Simulation summary

Q: What does PET-MAD-S 1.6 (machine-learned potential) give for a (111)-oriented surface of Al$_{3}$Ag (Pm$\bar{3}$m, no. 221) (4.7 Å film)?
A: The surface energy is 0.80 J m⁻².

Q: What does DFT-PBE give for the (101) surface of NaInTe2 (I4/mcm) (10.8 Å film) (remark: doubtful: it includes the strain energy of another functional's geometry)?
A: The surface energy is 0.33 J m⁻².